First-principles data

Ni2Al3 (P-3m1), vacancy-mediated migration of Ag, Ni-site substitutional–vacancy pair, vacancy also on the Ni site
functional: optB86b-vdW on r2SCAN geometries
remark: not checked against measurements
solute–vacancy binding energy (positive = attractive): 0.12 eV